crystal; space group; system; theory; volume [Å³/atom]
LuBaP2O8; P-3m1; -; DFT-r2SCAN; 15.7
Sc2TaFe; Imm2; -; DFT (LDA); 17.0
AlCu4; P2_13; under biaxial strain of +2% in the (110) plane; DFT-PBEsol; 12.5
Cr2OSBr2; Pmmn; P = 1 GPa; rVV10; 19.9